At the GGA-PBEsol level, YNi<sub>4</sub>Si [No. 65] (at the r2SCAN equilibrium geometry, lattice constants ordered c < a < b) shows a mean Fermi velocity of 4.27 ×10⁵ m/s.